When off-center C on the Mo site in Mo5Si3 in I4/mcm (Mo-16k site) is calculated with PBEsol + defect scattering theory (remark: not checked against measurements), the isotropic average of the dilute-limit defect resistivity per at.% is 47.7 μΩ cm per at.%.